[ωB97M-V//r2SCAN+rVV10] trifluoroacetylacetone (enol) adsorbed on amorphous HfO2 with 6.7 OH per nm², molecularly adsorbed at 0.84 per nm² (remark: not checked against measurements; one small patch, and a learned potential made the glass; at best metastable, as a reacted form is lower in r2SCAN+rVV10): E_slab+ads − E_slab − E_ads,free = -1.41 eV
[RPBE-D3//r2SCAN+rVV10] BMe3 adsorbed on hydroxylated anatase TiO2(001), with 4.7 terminal OH per nm², coverage 0.78 per nm², intact (remark: not checked against measurements; the real surface's reconstruction is left out): E_slab+ads − E_slab − E_ads,free = -0.43 eV
[r2SCAN+rVV10] HfCp2Me2 adsorbed on Si(100)-(2×1), with one Cl on each dimer atom, molecularly adsorbed at 0.85 per nm² (remark: not checked against measurements; at best metastable, as a reacted form is lower in r2SCAN+rVV10): E_slab+ads − E_slab − E_ads,free = -0.52 eV
[r2SCAN+rVV10//rev-vdW-DF2] HCOOH/Ir(111) (remark: the same calculation in rev-vdW-DF2 missed its lab check): chemisorption or physisorption energy (negative if bound) = -0.96 eV, ΔEf (vs. H2O(g), CH4(g), H2(g)) = 1.29 eV
[vdW-DF2] 2,2,6,6-tetramethyl-3,5-heptanedione (enol) adsorbed on W(110), with half a layer of O in threefold hollows (2×1), molecularly adsorbed at 0.59 per nm² (remark: not checked against measurements): E_slab+ads − E_slab − E_ads,free = -0.84 eV
[r2SCAN+rVV10//rev-vdW-DF2] SiH2I2 adsorbed on Co/Si-terminated CoSi2(110) (remark: the same calculation in rev-vdW-DF2 missed its lab check): chemisorption or physisorption energy (negative if bound) = -1.06 eV, ΔEf (vs. HI(g), SiH4(g), H2(g)) = -2.46 eV
[r2SCAN+rVV10//rev-vdW-DF2] adsorbed SiBr3N(CH3)2 on silicon-terminated MoSi2(10-11) (hexagonal polymorph) (remark: the same calculation in rev-vdW-DF2 missed its lab check): chemisorption or physisorption energy (negative if bound) = -0.75 eV, ΔE_form against gas-phase CH4, NH3, SiH4, HBr and H2 = -1.60 eV
[vdW-DF2] SiMe3(NMe2) adsorbed on θ-TaN(0001), with a full layer of NH in the places of the next N, coverage 1.12 per nm², intact (remark: not checked against measurements; an idealized termination): E_slab+ads − E_slab − E_ads,free = -0.61 eV
[CCSD(T)-corrected RPA+rSE//r2SCAN+rVV10] acetic acid adsorbed on amorphous SiO2 with 4.1 OH per nm², molecularly adsorbed at 0.69 per nm² (remark: this method missed its lab check; one small patch, and a learned potential made the glass; the surface is metastable, as it has a lower form): E_slab+ads − E_slab − E_ads,free = -0.99 eV
[RPBE//rev-vdW-DF2] SiO(ads) on RhAl(110) with Al/Rh termination (remark: the same calculation in rev-vdW-DF2 missed its lab check): chemisorption or physisorption energy (negative if bound) = -2.18 eV, ΔEf (vs. H2O(g), SiH4(g), H2(g)) = -0.82 eV
[ωB97M-V//r2SCAN+rVV10] H2Se adsorbate on dimerized Si0.5Ge0.5(100), 2×1 reconstruction, every dimer atom carrying exactly one H, molecularly adsorbed at 0.82 per nm² (remark: not checked against measurements; one random arrangement of the alloy): E_slab+ads − E_slab − E_ads,free = -0.29 eV
[RPBE//rev-vdW-DF2] HCOOH adsorbed on Mo(110) with an Cl precoverage of 8.9 nm⁻², periodic surface cell of 1.12 square nanometres (remark: the same calculation in rev-vdW-DF2 missed its lab check on clean surfaces): chemisorption or physisorption energy (negative if bound) = 0.09 eV